Simulation summary

crystal, symmetry, system, method, ionization energy [eV]
SnPb4Se4Te(11-20) surface, "R3m, rhombohedral", 6.5 Å slab, WC, 4.47